Calculated properties

Calculations on Li diffusion via vacancies in nickel monoaluminide (space group Pm-3m) (substitutional on the Ni site, paired with V_Ni) with RPBE on r2SCAN geometries (remark: the same calculation in r2SCAN missed its lab check; an upper bound) yield an activation energy for diffusion with a frozen-in vacancy concentration of 2.41 eV. Calculations on Ag diffusion via vacancies in tungsten disilicide (space group I4/mmm) (substitutional on the Si site, paired with V_Si) with optB86b-vdW on r2SCAN geometries (remark: the same calculation in r2SCAN missed its lab check; may not be converged with the cell's size) yield an activation energy for diffusion with a frozen-in vacancy concentration of 0.84 eV. Calculations on Mo migration by the vacancy mechanism in HfN (space group Fm-3m) (on Hf's site, paired with a vacancy of Hf) with optB86b-vdW on r2SCAN geometries (remark: the same calculation in r2SCAN missed its lab check) yield an activation energy for diffusion with a frozen-in vacancy concentration of 4.22 eV. With DFT-r2SCAN, we obtain for Al migration by the vacancy mechanism in TiN (space group Fm-3m) (on N's site, paired with a vacancy of N) (remark: this method missed its lab check) an activation energy for diffusion with a frozen-in vacancy concentration of 2.07 eV. With DFT-r2SCAN, we obtain for Al migration by the vacancy mechanism in TaC (space group Fm-3m) (on Ta's site, paired with a vacancy of Ta) (remark: this method missed its lab check) an activation energy for diffusion with a frozen-in vacancy concentration of 5.07 eV. Calculations on W diffusion via vacancies in RuTi (space group Pm-3m) (substitutional on the Ru site, paired with V_Ru) with RPBE on r2SCAN geometries (remark: the same calculation in r2SCAN missed its lab check; an upper bound) yield an activation energy for diffusion with a frozen-in vacancy concentration of 4.01 eV.